{"formula": "TiC", "sg": "#225", "case": "antimony diffusion via vacancies, on Ti's site, paired with a vacancy of Ti, rich limits set by the pure elements or spontaneous vacancies, ignoring other compounds", "xc": "r²SCAN", "remark": "this method missed its lab check; a lower path may be missing; diffusion in real samples may be far faster", "activation energy of diffusion with equilibrium vacancies (Ti-rich) [eV]": 8.78, "activation energy of diffusion with equilibrium vacancies (C-rich) [eV]": 7.98}
{"formula": "WC", "sg": "#187", "case": "potassium diffusion via vacancies, on W's site, paired with a vacancy of W, rich limits set by the pure elements or spontaneous vacancies, ignoring other compounds", "xc": "optB86b-vdW on r2SCAN geometries", "remark": "the same calculation in r2SCAN missed its lab check; may not be converged with the cell's size; diffusion in real samples may be far faster", "activation energy of diffusion with equilibrium vacancies (W-rich) [eV]": 8.51, "activation energy of diffusion with equilibrium vacancies (C-rich) [eV]": 8.02}
{"formula": "VN", "sg": "#187", "case": "molybdenum diffusion via vacancies, on V's site, paired with a vacancy of V, rich limits set by the pure elements or spontaneous vacancies, ignoring other compounds", "xc": "RPBE on r2SCAN geometries", "remark": "the same calculation in r2SCAN missed its lab check; diffusion in real samples may be far faster", "activation energy of diffusion with equilibrium vacancies (V-rich) [eV]": 6.42, "activation energy of diffusion with equilibrium vacancies (N-rich) [eV]": 4.48}
{"formula": "AuAl2", "sg": "#225", "case": "tantalum diffusion via vacancies, on Al's site, paired with a vacancy of Al, rich limits set by the pure elements or spontaneous vacancies, ignoring other compounds", "xc": "optB86b-vdW on r2SCAN geometries", "remark": "the same calculation in r2SCAN missed its lab check; diffusion in real samples may be far faster", "activation energy of diffusion with equilibrium vacancies (Au-rich) [eV]": 2.13, "activation energy of diffusion with equilibrium vacancies (Al-rich) [eV]": 2.79}
{"formula": "Pd2Si", "sg": "#189", "case": "manganese diffusion via vacancies, on Pd's site, paired with a vacancy of Pd, rich limits set by the pure elements or spontaneous vacancies, ignoring other compounds", "xc": "optB86b-vdW on r2SCAN geometries", "remark": "the same calculation in r2SCAN missed its lab check; diffusion in real samples may be far faster", "activation energy of diffusion with equilibrium vacancies (Pd-rich) [eV]": 2.78, "activation energy of diffusion with equilibrium vacancies (Si-rich) [eV]": 1.77}
{"formula": "Ni2Si", "sg": "#62", "case": "rhenium diffusion via vacancies, on Ni's site, paired with a vacancy of Ni, axes b < a < c, rich limits set by the pure elements or spontaneous vacancies, ignoring other compounds", "xc": "PBEsol on r2SCAN geometries", "remark": "the same calculation in r2SCAN missed its lab check; diffusion in real samples may be far faster", "activation energy of diffusion with equilibrium vacancies (Ni-rich) [eV]": 2.91, "activation energy of diffusion with equilibrium vacancies (Si-rich) [eV]": 1.97}
{"formula": "Ta2C", "sg": "P-3m1", "case": "Cd migration by the vacancy mechanism, on Ta's site, paired with a vacancy of Ta, rich limits set by the pure elements or spontaneous vacancies, ignoring other compounds", "xc": "RPBE on r2SCAN geometries", "remark": "the same calculation in r2SCAN missed its lab check; diffusion in real samples may be far faster", "activation energy of diffusion with equilibrium vacancies (Ta-rich) [eV]": 7.90, "activation energy of diffusion with equilibrium vacancies (C-rich) [eV]": 6.91}
{"formula": "TiB2", "sg": "#191", "case": "potassium diffusion via vacancies, on Ti's site, paired with a vacancy of Ti, rich limits set by the pure elements or spontaneous vacancies, ignoring other compounds", "xc": "optB86b-vdW on r2SCAN geometries", "remark": "the same calculation in r2SCAN missed its lab check; may not be converged with the cell's size; diffusion in real samples may be far faster", "activation energy of diffusion with equilibrium vacancies (Ti-rich) [eV]": 10.54, "activation energy of diffusion with equilibrium vacancies (B-rich) [eV]": 7.25}